Compound  Method  Nearest surface Rh distance from adsorbate B [angstrom]
atomic boron adsorbed on rhodium (111)  rev-vdW-DF2  1.97